DFT results

CsCu2Sc3Te6 (space group #12), neutral Sc antisite on the Te site (next to 3 Cu and 2 Sc), 36-atom cell, from the pure elements | MACE-MPA-0 (machine-learned potential) | E_f: 3.06 eV
K2P3 (space group Fmmm), neutral P vacancy (4-fold site), 30-atom cell, P-rich | r²SCAN | E_f: 1.37 eV
Ba2Ge3NiPt4 (space group #115), neutral Pt vacancy (site 2 of 3), 30-atom cell, from the pure elements | r²SCAN | E_f: 1.17 eV
Ir2Nb3Ti3 (space group #25), neutral Ti vacancy (site 2 of 2), 32-atom cell, from the pure elements | HSE (remark: doubtful: it includes the strain energy of another functional's geometry) | E_f: 3.24 eV
CuHfMgZn (space group #216), neutral Mg vacancy, 32-atom cell, from the pure elements | HSE (remark: doubtful: it includes the strain energy of another functional's geometry) | E_f: 2.32 eV
S2SeTe2Zn5 (space group #8), neutral Te vacancy (site 2 of 2), 30-atom cell, from the pure elements | PET-OMAD-S (machine-learned potential) | E_f: 2.64 eV
In2GaAl3As6 (space group P31m), neutral H interstitial, 36-atom cell, from the pure elements | r2SCAN+rVV10 (remark: doubtful: it includes the strain energy of another functional's geometry) | E_f: 1.97 eV
ordered Ga0.2Al0.8N (space group #8), neutral N antisite on the Al site (site 1 of 4), 50-atom cell, from the pure elements | r2SCAN+D3(BJ) (remark: doubtful: it includes the strain energy of another functional's geometry) | E_f: 10.52 eV